Li14Mn2O9 (P-3) by HSE -> calculated E_gap 3.94 eV
InLa, (110)-oriented slab, thickness t ≈ 14 Å by GGA-PBEsol -> calculated E_gap 0.00 eV
alpha-B, (10-11) slab, 4.0-Å-thick slab by SOGGA -> calculated E_gap 0.16 eV; vs lab value: bulk B (phase not stated): band gap 1.6 eV (298 K, indirect)
BeNaSb (P63/mmc, #194), (11-20) slab, 8.3-Å-thick slab by HSE -> calculated E_gap 1.86 eV
NiF3, (11-20)-oriented slab, roughly 10 Å in thickness, outermost F sites occupied by Cl by HSE -> calculated E_gap 1.21 eV
CoAgK2H6 (P-3m1, #164), (11-20) slab, 8.4-Å-thick slab by r2SCAN+rVV10 -> calculated E_gap 1.49 eV
PdCo2Sn4 (P-1) by HSE -> calculated E_gap 0.00 eV
Ge3Si2C (I-4m2), (100) surface, 3.7 Å film, hydrogen-capped by vdW-DF3-opt2 -> calculated E_gap 0.90 eV
Ni2YMgSi2 (P-3m1, #164), (11-20) slab, 4.0-Å-thick slab by HSE -> calculated E_gap 0.00 eV
As2OSe2 (C2/m, #12) by r2SCAN+D3(BJ) -> calculated E_gap 0.95 eV
Cu2Mg (P63/mmc, #194), (10-10) slab, 12.8-Å-thick slab by r²SCAN -> calculated E_gap 0.00 eV; vs lab value: bulk Cu2Mg (Fd-3m): band gap 0 eV (metallic, no gap)
NiCo2Fe3 (P3m1, #156), (11-20) slab, 7.3-Å-thick slab by HISS (remark: not the ground state) -> calculated E_gap 0.00 eV
AgK2Br5 (I4mm, #107) by GW (G0W0 from r2SCAN) -> calculated E_gap 0.96 eV
Zn4Se2TeS (Pm, #6) by HSE -> calculated E_gap 1.72 eV
CdPb2SeTe2 (Imm2, #44), (010) slab, 6.2-Å-thick slab by HSE -> calculated E_gap 1.18 eV
GaNi4Y2Ge3 (P-4m2, #115) by GGA-PBEsol -> calculated E_gap 0.00 eV
Al6MnSi2 (P-62m, #189), (10-10) slab, 11.8-Å-thick slab by r²SCAN -> calculated E_gap 0.00 eV
RuSrSb2 (P4/nmm, #129) by HSE -> calculated E_gap 0.00 eV
Zn2Cu4SiGeSe8 (Amm2, #38) by LDA -> calculated E_gap 0.00 eV
WSrBa2O6 (C2/m, #12), (010) slab, 9.0-Å-thick slab by HSE -> calculated E_gap 3.64 eV
Ga2CuPdCa (I-4m2, #119) by GGA-PBEsol -> calculated E_gap 0.00 eV
Pt5Mo, (010)-oriented slab, roughly 12 Å in thickness, outermost Pt sites occupied by Ir by GGA-PBEsol -> calculated E_gap 0.00 eV
SrIn5 (P6/mmm), (11-20) surface, 10.3 Å film by HISS -> calculated E_gap 0.00 eV
ordered Ta0.8Nb0.2Ir (P4/mmm, #123), (110) slab, 8.1-Å-thick slab by GGA-PBEsol -> calculated E_gap 0.00 eV
Sr2Rh (Fm-3m) by HISS -> calculated E_gap 0.00 eV
CeCs2I6 (P-3m1, #164) by HSE -> calculated E_gap 1.92 eV
VCuAl (P4/nmm), (001) surface, 8.4 Å film by LDA -> calculated E_gap 0.00 eV
Ce2Si7 (Cmmm), (110) surface, 22.8 Å film by r²SCAN -> calculated E_gap 0.00 eV
Al3B2As5 (R3m, #160), (11-20) slab, 3.7-Å-thick slab by rev-vdW-DF2 -> calculated E_gap 1.15 eV
Ta3Mo (C2/m), (100) surface, 9.2 Å film by N12 -> calculated E_gap 0.00 eV
Ta2Nb (I4/mmm), (100) surface, 11.5 Å film by HSE -> calculated E_gap 0.00 eV
GaPdCaSr (Amm2, #38), (110) slab, 10.7-Å-thick slab by r²SCAN -> calculated E_gap 0.00 eV